First-principles data

formula & space group & system & functional & remark & result & experiment \\
\hline
MgSnSe$_2$ & Pmmn, no. 59 & - & r2SCAN+rVV10 & doubtful & threshold energy for strong absorption (10 per micrometer) 1.409 eV; extinction coefficient at 589 nm 1.945 & - \\
La7YO12 & Pm & at 6 GPa & DFT (PBEsol) & - & threshold energy for strong absorption (10 per micrometer) 4.014 eV; reflectance at 589 nm 17.29 %; index of refraction at 589 nm 2.423; extinction coefficient at 589 nm 0.000; index of refraction at 193 nm 2.496; extinction coefficient at 193 nm 1.201 & - \\
Cu$_2$SO$_3$ & P2$_1$/c, no. 14 & biaxial ε$_∥$ = +1.6%, (010) plane & DFT (r2SCAN) & - & threshold energy for strong absorption (10 per micrometer) 2.673 eV; reflectance at 589 nm 19.67 %; index of refraction at 589 nm 2.593; extinction coefficient at 589 nm 0.051; index of refraction at 193 nm 1.846; extinction coefficient at 193 nm 0.809 & - \\
AlKSiO$_4$ & I-4, no. 82 & biaxial ε$_∥$ = -1.5%, (001) plane & DFT (r2SCAN) & - & threshold energy for strong absorption (10 per micrometer) 7.390 eV; reflectance at 589 nm 4.319 %; index of refraction at 589 nm 1.525; extinction coefficient at 589 nm 0.000; index of refraction at 193 nm 1.707; extinction coefficient at 193 nm 0.004 & unstrained AlKSiO4 (kaliophilite): refractive index = 1.532 (at 589 nm, single tabulated index) \\
Tl$_2$PtF$_6$ & P-3m1, no. 164 & uniaxial [1-100] strain of +1.5% & hybrid DFT (HSE06) & - & threshold energy for strong absorption (10 per micrometer) 4.074 eV; reflectance at 589 nm 9.613 %; index of refraction at 589 nm 1.899; extinction coefficient at 589 nm 0.000; index of refraction at 193 nm 2.220; extinction coefficient at 193 nm 0.061 & - \\
Hg$_2$GeTe$_4$ & I-42m, no. 121 & - & DFT (PBEsol) & - & threshold energy for strong absorption (10 per micrometer) 1.244 eV; reflectance at 589 nm 36.73 %; index of refraction at 589 nm 3.746; extinction coefficient at 589 nm 1.077; index of refraction at 193 nm 1.537; extinction coefficient at 193 nm 1.995 & - \\
ordered In$_{0.25}$Al$_{0.75}$Sb$_{0.625}$As$_{0.375}$ & P3m1, no. 156 & biaxial ε$_∥$ = -1.5%, (0001) plane & r2SCAN+rVV10 & - & threshold energy for strong absorption (10 per micrometer) 2.548 eV; reflectance at 589 nm 33.72 %; index of refraction at 589 nm 3.760; extinction coefficient at 589 nm 0.181; index of refraction at 193 nm 1.086; extinction coefficient at 193 nm 2.417 & - \\
chalcopyrite-type CuPN$_2$ & - & ε$_{biax}$ = +2.4% in the (001) plane, all other strains zero & hybrid DFT (HSE06) & - & threshold energy for strong absorption (10 per micrometer) 4.750 eV; reflectance at 589 nm 14.60 %; index of refraction at 589 nm 2.237; extinction coefficient at 589 nm 0.000; index of refraction at 193 nm 2.541; extinction coefficient at 193 nm 0.828 & - \\
CS2 & R-3c & at 1 GPa & DD-r2SCANH & - & threshold energy for strong absorption (10 per micrometer) 5.360 eV; reflectance at 589 nm 12.13 %; index of refraction at 589 nm 2.069; extinction coefficient at 589 nm 0.000; index of refraction at 193 nm 2.566; extinction coefficient at 193 nm 2.464 & - \\
reidite (ZrSiO$_4$) & I4$_1$/a, no. 88 & - & hybrid DFT (HSE06) & - & threshold energy for strong absorption (10 per micrometer) 6.247 eV; reflectance at 589 nm 10.31 %; index of refraction at 589 nm 1.946; extinction coefficient at 589 nm 0.000; index of refraction at 193 nm 2.403; extinction coefficient at 193 nm 0.278 & ZrSiO4 (phase not stated): refractive index = 2 (mean index, rounded) \\
NaCsPo & P4/nmm, no. 129 & - & mBEEF & - & threshold energy for strong absorption (10 per micrometer) 3.071 eV; reflectance at 589 nm 18.06 %; index of refraction at 589 nm 2.476; extinction coefficient at 589 nm 0.066; index of refraction at 193 nm 1.119; extinction coefficient at 193 nm 1.321 & - \\
BiAlSe & Pnma, no. 62 & - & evGW0@PBEsol & - & threshold energy for strong absorption (10 per micrometer) 2.476 eV; reflectance at 589 nm 33.06 %; index of refraction at 193 nm 1.422; extinction coefficient at 193 nm 2.131 & - \\
CoAgS$_2$ & P6$_3$/mmc, no. 194 & - & hybrid DFT (HSE06) & - & threshold energy for strong absorption (10 per micrometer) 2.448 eV; reflectance at 589 nm 36.83 %; index of refraction at 589 nm 4.088; extinction coefficient at 589 nm 0.000; index of refraction at 193 nm 1.826; extinction coefficient at 193 nm 2.550 & - \\
MoTa$_2$O$_8$ & Cmm2, no. 35 & - & v2-sregTM & - & threshold energy for strong absorption (10 per micrometer) 2.676 eV; reflectance at 589 nm 23.17 %; index of refraction at 589 nm 2.856; extinction coefficient at 589 nm 0.045; index of refraction at 193 nm 1.644; extinction coefficient at 193 nm 1.183 & - \\
ZrCu$_3$LiTe$_4$ & P-43m, no. 215 & +3.6% [001]/[110] shear strain & HSE03 & - & threshold energy for strong absorption (10 per micrometer) 2.653 eV; reflectance at 589 nm 27.77 %; index of refraction at 589 nm 3.228; extinction coefficient at 589 nm 0.000; index of refraction at 193 nm 1.879; extinction coefficient at 193 nm 1.361 & - \\
NaGaTe2 & P-4m2 & - & DFT (r2SCAN) & - & threshold energy for strong absorption (10 per micrometer) 2.625 eV; reflectance at 589 nm 22.62 %; index of refraction at 589 nm 2.808; extinction coefficient at 589 nm 0.120; index of refraction at 193 nm 1.750; extinction coefficient at 193 nm 2.136 & - \\